CH3CH2I* dissociation to C2H5* + I* on F/Ru(0001) with 11.8 F atoms/nm², 1.02 nm² cell; harmonic transition-state theory on RPBE//rev-vdW-DF2 (remark: the barrier may be far too high, as the path may not begin at the reactant's lowest pose; only an estimate, as no saddle converged); log₁₀ of the forward rate constant kf (s⁻¹) at 200 °C -14.8; log₁₀ of the forward rate constant kf (s⁻¹) at 300 °C -10.0; log₁₀ of the forward rate constant kf (s⁻¹) at 400 °C -6.6; log₁₀ of the reaction probability per gas-surface collision at 300 °C, without blocking by the layer -25.2
reaction Ir(EtCp)(chd)* → Ir(cyclo[C(CHCH3)CHCHCHCH])(chd)* + H* on Ir(211) precovered with 7.7 CO per nm², 1.82 nm² cell, chd: 1,3-cyclohexadiene; harmonic transition-state theory on rev-vdW-DF2 (remark: this method missed its lab check on clean surfaces' barriers; an adsorbate's ring lies on the surface, and has nearly left its metal; the barrier may be far too high, as the path may not begin at the reactant's lowest pose; may be too fast, as any rise to the separated fragments isn't counted); log₁₀ of the forward rate constant kf (s⁻¹) at 200 °C -2.0; log₁₀ of the forward rate constant kf (s⁻¹) at 300 °C 0.6; log₁₀ of the forward rate constant kf (s⁻¹) at 400 °C 2.3